DFT results

According to ωB97M-V/SMD//B3LYP-D4, the second transition state in the aqueous cleavage of the Si-N bond of SiF3-N(SiH3)2 (a cluster model of silicon nitride) by F⁻ (1 further explicit water, etchant at 1 mol/L, associative path; at this point: Si-O forms) has a Si-N Wiberg bond order (bond to the leaving group) of 0.67, an intrinsic atomic orbital charge on the central Si of 1.97 e, an intrinsic atomic orbital charge on the leaving N of -1.34 e and a Si-O Wiberg bond order (forming bond) of 0.10.